First-principles data

At the DFT (LDA) level, tetragonal perovskite potassium niobium oxide (-3% [001] uniaxial strain) (remark: doubtful) shows a calculated minimum vertical band gap of 2.157 eV.